Simulation summary

With DFT-HSE06, we obtain for O vacancy near the amorphous SiO₂/amorphous InGaZnO₄ interface (model 2) (distance from interface 1 into the amorphous InGaZnO₄: 1.2 Å) (remark: one site in one model; one charge is only metastable; the defect moves or rebonds away from this site; a lower state of another sort isn't counted; an unsure charge correction; a lower structure may be missing; this method missed its lab check) a thermodynamic transition level ε(+2/+1) relative to the valence band maximum of amorphous InGaZnO₄ of 4.56 eV.